First-principles data

| compound | symmetry | system | method | ionization potential (IP) [eV] |
|---|---|---|---|---|
| orthorhombic UO2Br | Cmcm | freestanding sheet, layer count 2 | HSE06+D3(BJ) | 7.8 |
| (010) monoclinic YS2 surface | C2/m | 4.3 Å thin film | DFT (LDA) | 5.5 |
| RbSb | P212121 | (100) surface, 10.8 Å film | vdW-DF-cx | 2.6 |
| (100) tetragonal PbSr4S5 surface | I4/mmm | 8.4 Å thin film | GAM | 4.3 |
| (100) monoclinic ZnMg2N2 surface | C2/m | 9.3 Å thin film | DFT-PBEsol | 4.7 |
| (001) orthorhombic SnMgSr surface | Pnma | 8.7 Å thin film | DFT-PBEsol | 2.6 |
| RuPSe | P21/c | (010) surface, 5.9 Å film | sX-LDA | 5.3 |
| monoclinic ordered W0.5Mo0.5S2 | Pc | freestanding sheet, layer count 2 | HSEsol | 5.9 |